Q: What does DFT-r2SCAN give for In3GaP3Sb [Pmm2]?
A: The lattice constant a is 4.198 Å, the lattice constant b is 8.457 Å, the lattice constant c is 5.922 Å, the density is 4.966 g/cm³ and the mean distance to the nearest neighbour is 2.514 Å.

Task: estimate the DFT-r2SCAN result for Sc3GaAlN5 [I4mm].
Answer: lattice constant a 3.104 Å, lattice constant c 21.80 Å, density 4.769 g/cm³ and mean distance to the nearest neighbour 2.125 Å

Q: What does DFT-r2SCAN give for TiNbGaAl [Pmmm] (+2% biaxial strain in the (100) plane)?
A: The lattice constant a is 3.795 Å, the lattice constant b is 4.084 Å, the lattice constant c is 4.170 Å, the density is 6.103 g/cm³, the mean distance to the nearest neighbour is 2.787 Å and the shortest distance from Al to its first shell of neighbours is 2.787 Å.

Q: What does DFT-r2SCAN give for ordered GaP0.25Sb0.75 [P-4m2]?
A: The lattice constant a is 4.220 Å, the lattice constant c is 11.91 Å, the density is 5.287 g/cm³ and the mean distance to the nearest neighbour is 2.563 Å.

Q: What does r2SCAN+rVV10 give for GaGeTe [C2/m]?
A: The lattice constant a is 7.010 Å, the lattice constant b is 4.055 Å, the lattice constant c is 11.91 Å, the density is 5.401 g/cm³, the mean distance to the nearest neighbour is 2.502 Å and the mean distance from Ge to its 4 nearest neighbours is 2.459 Å.
As measured, GaGeTe (rhombohedral, R-3m) has a density of 5.3 g/cm³ (directly measured, below X-ray density).

Q: What does DFT-r2SCAN give for Cd2Zn4SeS5 [P1] (ε_[001] = +2%, uniaxial)?
A: The lattice constant a is 6.786 Å, the lattice constant b is 6.820 Å, the lattice constant c is 6.999 Å, the density is 4.562 g/cm³, the mean distance to the nearest neighbour is 2.380 Å and the shortest distance from S to its first shell of neighbours is 2.323 Å.

Q: What does DFT-PBEsol give for indium gallium nitride (In2GaN3) [P-3m1] ((0001) biaxial strain, ε = -2%)?
A: The lattice constant a is 3.125 Å, the lattice constant c is 7.922 Å, the density is 8.459 g/cm³, the mean distance to the nearest neighbour is 2.211 Å, the shortest distance from N to its first shell of neighbours is 2.149 Å and the longest distance from N to its first shell of neighbours is 2.292 Å.

Q: What does DFT-r2SCAN give for W2TiSi2C5 [R3m] (ε_[0001] = +1%, uniaxial)?
A: The lattice constant a is 3.142 Å, the lattice constant c is 41.91 Å, the density is 7.394 g/cm³, the mean distance to the nearest neighbour is 1.950 Å, the shortest distance from Ti to its first shell of neighbours is 1.984 Å and the longest distance from Ti to its first shell of neighbours is 2.147 Å.

Q: What does DFT-r2SCAN give for InGaO3 [R32]?
A: The lattice constant a is 5.268 Å, the lattice constant c is 13.91 Å, the density is 6.929 g/cm³ and the mean distance to the nearest neighbour is 2.026 Å.

Task: estimate the DFT-HSE06 result for Ga3AlPAs3 [Amm2].
Answer: lattice constant a 3.981 Å, lattice constant b 7.961 Å, lattice constant c 11.25 Å, density 4.581 g/cm³, mean distance to the nearest neighbour 2.416 Å and shortest distance from Ga to its first shell of neighbours 2.393 Å

Q: What does HSE06+D3 give for SiSSe [C2/m] (at 4 GPa)?
A: The lattice constant a is 10.60 Å, the lattice constant b is 5.561 Å, the density is 3.433 g/cm³, the mean distance to the nearest neighbour is 2.161 Å, the shortest distance from Si to its first shell of neighbours is 2.115 Å and the longest distance from Si to its first shell of neighbours is 2.252 Å.
As measured, SiSSe (phase not stated) at ambient pressure has a density of 2.63 g/cm³ (orthorhombic, shock-synthesised).

Q: What does DFT-r2SCAN give for YSH [P-6m2]?
A: The lattice constant a is 3.744 Å, the lattice constant c is 3.748 Å, the density is 4.453 g/cm³, the mean distance to the nearest neighbour is 2.394 Å, the shortest distance from S to its first shell of neighbours is 2.861 Å and the longest distance from S to its first shell of neighbours is 2.861 Å.